First-principles data

formula & case & method & remark & stress along the loading direction at 15.75% strain [GPa] & stress along the loading direction at 16.5% strain [GPa] & stress along the loading direction at 18% strain [GPa] \\
\hline
Σ3 (11-1)/(-1-15)[1-10] asymmetric tilt grain boundary in fcc Cu & pulled along its normal at 0 K with the lateral lattice held, 39-site bicrystal 2.5 Å across at its narrowest with boundaries 14 Å apart, 450 eV cutoff, strain counted from the clean bicrystal's length, tension positive & RPBE & not fully relaxed & 9.0 & 9.1 & 9.1 \\